Calculations on a single In adatom at an A step (with a square microfacet) of Al(111) with r²SCAN+rVV10 yield an energy change on moving from the terrace to the foot of the step of -0.590 eV. Calculations on a single Hf adatom at a close-packed step of Nb(110) with RPBE (remark: the slab's magnetism may be an artefact) yield an energy change on moving from the terrace to the foot of the step of -1.143 eV.